Compound, Case, Functional, Remark, Distance between the projectile and the closest atom at time 36.9 fs [Å], Distance between the projectile and the closest atom at time 40.2 fs [Å], Distance between the projectile and the closest atom at time 78.7 fs [Å], Distance between the projectile and the closest atom at time 180.7 fs [Å], Distance between the projectile and the closest atom at time 297.7 fs [Å], Distance between the projectile and the closest atom at time 378.7 fs [Å]
p(2×2) asymmetric-dimer model of clean Si(100), "one impact of a neutral 25 eV Ar atom, incidence: normal, impact parameters: 1.79 Å (first-layer Si) and 0.84 Å (Si, 1.4 Å deep), slab temperature: 0 K, depth origin: topmost host atom, positive downward", r²SCAN molecular dynamics, "one trajectory, not a mean", 1.75, 1.79, 2.07, 3.35, 3.39, 3.97